Calculated properties

Crystal; Theory; Valence offset (film less substrate) [eV]; Conduction offset (film less substrate) [eV]
hexagonal lanthanum fluoride selenide (10-10) deposited on monoclinic alumina (100); r2SCAN+rVV10 with HSE06 band edges; 2.23; -1.96